DFT results

crystal & system & method & remark & change from the bulk in the spacing between cation layers 1 and 2 (counted from the surface, mean of both faces) [%] & change from the bulk in the spacing between cation layers 2 and 3 (counted from the surface, mean of both faces) [%] & change from the bulk in the spacing between cation layers 3 and 4 (counted from the surface, mean of both faces) [%] & change from the bulk in the spacing between cation layers 4 and 5 (counted from the surface, mean of both faces) [%] \\
\hline
free-standing (201) slab of antipolar orthorhombic (Pbca) HfO2 with 8 cation layers & orientation given for a 10.0 × 5.2 × 5.0 Å bulk cell, each surface carrying 6 adsorbed H2O per 74 Å² & r²SCAN+rVV10 & not checked against measurements & -6.0 & 2.6 & -0.7 & 0.7 \\